{"compound": "Sc3Ti5N8", "space_group": "R-3m, No. 166", "method": "the RPA on the bulk modulus (on r2SCAN's orbitals)", "bulk modulus by the RPA [GPa]": 257}
{"compound": "Ba3P14", "space_group": "P21/c, No. 14", "method": "r2SCAN+rVV10", "shear modulus [GPa]": 15, "Young's modulus [GPa]": 38}